(110)-oriented CoNi3Cu2 surface (space group P4mm), 5.2 Å thick / HSE06 hybrid DFT (remark: doubtful: it includes the strain energy of another functional's geometry) / surface energy: 1.29 J/m2
(110)-oriented Sr2MgAu surface (space group P4/mmm), 8.1 Å thick / PET-OMat-S (machine-learned potential) / surface energy: 0.41 J/m2
CaMg2Y3 (space group P4/mmm), lithium on the magnesium site (Li_Mg), substituted fraction x = 1/8 / SevenNet-l3i5 (machine-learned potential) / substitution energy: 0.55 eV
(11-20)-oriented MgPb3SnS5 surface (space group R3m), 4.0 Å thick / BLYP / electron affinity: 2.58 eV